First-principles data

Calculations on the (110) surface of tetragonal intermetallic TiAgAl$_2$ (P4mm) (slab thickness = 10.5 Å) with rev-vdW-DF2 yield a workfunction of 4.27 eV.
Calculations on the (001) surface of Ti8Ir2Ga (C2/m) (11.9 Å film) with DFT (PBEsol) yield a workfunction of 3.62 eV.
With DFT (PBEsol), we obtain for the (001) surface of orthorhombic yttrium gold silicide (YAuSi) (Pnma) (slab thickness = 15.4 Å) a workfunction of 3.16 eV.
Calculations on the (110) surface of tetragonal intermetallic Ti$_2$FeIr (P4/mmm) (slab thickness = 4.2 Å) with DFT (PBEsol) yield a workfunction of 4.39 eV.